PET-OMAD-S (machine-learned potential) run on YPd2Al (P63/mmc), at 3 GPa finished: atomic volume = 17.8 Å3/atom
DFT (r2SCAN) run on BaPtCd (Cmcm) finished: atomic volume = 28.7 Å3/atom
hybrid DFT (HSE06) run on MgTiAgIn (P4mm) (remark: without LO-TO splitting) finished: highest-frequency Γ mode without LO–TO splitting = 213 cm-1
SevenNet-0+D3(BJ) (machine-learned potential) run on monoclinic In4Al2AsPSb4 (C2) finished: formation energy = -0.11 eV per atom
DFT (PBEsol) run on tetragonal rubidium aluminum hydride (Rb2AlH5) (P4/mmm) finished: formation energy = -0.26 eV per atom
DFT (PBEsol) run on Na2LaScSeS3 (Pm), -1% biaxial strain in the (010) plane finished: strain energy = 1.333 meV per atom, direction-averaged in-plane stress σip (positive for tension) = -0.941 GPa
DFT (LDA) run on tetragonal ordered CdS0.6Te0.4 (I-4m2) finished: calculated energy band gap = 0.54 eV; vs measured: CdS0.6Te0.4 (alloy): optical gap = 1.54 eV (film, direct allowed transition, Tauc plot)
rSCAN run on MgAgGaTe3 (Cm) finished: calculated minimum direct energy gap = 0.569 eV
DFT (r2SCAN) run on tetragonal LaAuAl3 intermetallic (I4mm) finished: bulk resistivity at room temperature = 14.5 micro-ohm cm
rev-vdW-DF2 run on Fe7Al2 (P-3m1), at 3 GPa finished: calculated energy band gap = 0.00 eV
revTPSS run on rhombohedral B5P2As2Sb (R3m) finished: atomic volume = 13.7 Å3/atom
DFT (r2SCAN) run on orthorhombic Mo2RuNi intermetallic (Cmmm) finished: calculated energy band gap = 0.00 eV